Simulation summary

formula  system  theory  remark  reaction barrier with respect to the adsorbed initial state [eV]  E(TS) − E(separated reactants) [eV]  reverse reaction barrier, measured from an intermediate [eV]  overall Ea (max. rise from any state to a later state, incl. desorption) [eV]
(101)-oriented alpha-cristobalite SiO₂ with a silanol number of 4.9 OH/nm2 (all single silanols)  reaction O-ZnMe* + NH3 → O-Zn(NH2)* + CH4 (co-reactant's ligand exchange; following O-H* + ZnMe2 → O-ZnMe* + CH4; the grafted Zn is bonded to one O of the surface), 1.63 nm² cell  HSE06-D3(BJ)//r²SCAN+rVV10  r2SCAN+rVV10 missed its lab check on barriers  1.06  0.14  1.38  1.06